Computed values

ScNiPt<sub>2</sub> (I4/mmm, tetragonal) was studied in r2SCAN, where its enthalpy of formation equals -0.83 eV atom⁻¹.
Ba3NbV2O9 (Cm) was studied in r2SCAN+U, where its enthalpy of formation equals -3.07 eV atom⁻¹.
Within r2SCAN+U, RbCeSn2Br8 (P-1) is found to have an enthalpy of formation of -1.47 eV atom⁻¹.
Ba<sub>3</sub>CaAm<sub>2</sub>O<sub>9</sub> (P-3m1, trigonal) was studied in r2SCAN, where its enthalpy of formation equals -2.96 eV atom⁻¹.